{"compound": "Al2Mo3O12", "space_group": "Pbcn", "system": "Al 2p3/2 core level", "method": "HSE06", "BE relative to the VBM [eV]": 70.89}
{"compound": "O5V2", "space_group": "Fdd2, #43", "system": "hole transport", "method": "HSE06 + spin-orbit coupling", "remark": "The holes are so heavy that they may hop rather than move in bands, which the calculation assumes", "thermoelectric power (TEP) at 900 K with doping of 1e+18 per cubic centimetre [μV/K]": 863, "thermoelectric power (TEP) at 900 K with doping of 1e+19 per cubic centimetre [μV/K]": 664, "thermoelectric power (TEP) at 900 K with doping of 1e+20 per cubic centimetre [μV/K]": 466, "thermoelectric power (TEP) at 900 K with doping of 1e+21 per cubic centimetre [μV/K]": 266}
{"compound": "AgInTe2", "space_group": "Pna21, #33", "system": "hole transport", "method": "r²SCAN + spin-orbit coupling", "remark": "The undoped crystal's own electrons and holes change the coefficient by 10 μV/K or more up to 10¹⁸ per cm³ at 600 K and up to 10¹⁹ at 900 K, and the second set's often at heavier doping and lower temperature too. Those values, of which some even have their sign reversed, hang on the gap, and on giving electrons and holes the same relaxation time. r2SCAN usually makes a gap too narrow. HSE06 gives these bands a gap of 0.85 eV", "thermoelectric power (TEP) at 600 K with doping of 1e+18 per cubic centimetre [μV/K]": 503, "thermoelectric power (TEP) at 600 K with doping of 1e+19 per cubic centimetre [μV/K]": 354, "thermoelectric power (TEP) at 600 K with doping of 1e+20 per cubic centimetre [μV/K]": 178, "thermoelectric power (TEP) at 600 K with doping of 1e+21 per cubic centimetre [μV/K]": 49}
{"compound": "wurtzite AlP", "system": "negative charge carriers (e⁻)", "method": "HSE06 + spin-orbit coupling", "thermoelectric power (TEP) at 600 K with doping of 1e+18 per cubic centimetre [μV/K]": -628, "thermoelectric power (TEP) at 600 K with doping of 1e+19 per cubic centimetre [μV/K]": -431, "thermoelectric power (TEP) at 600 K with doping of 1e+20 per cubic centimetre [μV/K]": -246, "thermoelectric power (TEP) at 600 K with doping of 1e+21 per cubic centimetre [μV/K]": -107}